Simulation summary

Calculations on a surface O atom (bonded to H and Hf, and to Sn of the adsorbate; 0.1 Å above the adsorbate-free surface's top heavy atom) beside intact adsorbed Sn(NMe2)4 on hydroxylated ($\bar{1}$11) surface of monoclinic HfO$_{2}$ with 2.3 terminal and 2.3 bridging OH groups per nm² (adsorbed at a surface density of 0.76 × 10¹⁴ per cm²) with PBEsol ΔSCF on r2SCAN+rVV10 geometries (remark: its lab check passed, but had no case like this; at best metastable, as a reacted form is lower) yield an O 1s binding energy (referenced to the vacuum level of the adsorbate-free surface, calibrated to one measured line) of 536.54 eV and an O 1s chemical shift referenced to the substrate's own O 1s line of 1.20 eV.
Calculations on an O atom (in O2S; bonded to S) of reacted SO2 (turned into CH3O2S (with CH3 from the slab, on Si)) on α-cristobalite SiO2(101) with 2.4 OSiMe3 and 2.4 OH per nm² (coverage 0.61 per nm²) with HSE06 ΔSCF on r2SCAN+rVV10 geometries (remark: its lab check passed, but had no case like this; one of several forms of this termination; other products may be lower) yield an O 1s binding energy (referenced to the vacuum level of the adsorbate-free surface, calibrated to one measured line) of 535.99 eV and an O 1s chemical shift referenced to the substrate's own O 1s line of -1.23 eV.